{"compound": "monoclinic ZrO2", "space_group": "P21/c", "system": "C on O's site next to C on O's site, charge +1, spin 1/2, on the O site with 3 Zr at a mean 2.09 Å and the O site with 3 Zr at a mean 2.09 Å, about C1 symmetry, nucleus: Zr with 6 O at 2.04 to 2.29 Å and 1 C at 2.36 Å, 3.27 Å from the atom with the most spin", "method": "r²SCAN on HSE06 geometries", "net spin on the atom (in its Voronoi cell) [electrons]": 0.059}
{"compound": "short-circuited capacitor of tetragonal P4mm PbTiO₃ (001) between a SrO-terminated SrRuO₃(001) bottom electrode and an Ag(001) top electrode", "system": "17 cation planes thick, ending in TiO2, cubic perovskite SrRuO3 and fcc Ag strained to fit the film, abrupt single-domain model, polarized away from the top interface, reached by spontaneous reversal from the opposite polarity, planes counted from the interface that the polarization points away from", "method": "r²SCAN+rVV10", "remark": "not checked against measurements; the top electrode is strained by up to 5.0%", "mean cation Bader charge in cation plane 13 [e]": 2.31, "mean cation Bader charge in cation plane 14 [e]": 1.43, "mean cation Bader charge in cation plane 15 [e]": 2.30, "mean cation Bader charge in cation plane 16 [e]": 1.43, "mean cation Bader charge in cation plane 17 [e]": 2.27}